According to PET-OMAD-S (machine-learned potential), the (100) surface of GaAl5 (space group C2/m) (6.0 Å film) has a surface formation energy of 1.07 J m-2.